Simulation summary

DFT (r2SCAN) gives tetragonal Ca2Ge7O16 (P-4b2) a formation energy of -2.1 eV/atom.
DFT (r2SCAN) gives orthorhombic La2ScSbO7 (Imma) a formation energy of -3.2 eV/atom.
r2SCAN+rVV10 gives triclinic C10H26O6P2Sn (P-1) a formation energy of -0.5 eV/atom.
r2SCAN+U predicts that trigonal BiMnSbO6 (P-31c) has a formation energy of -1.7 eV/atom.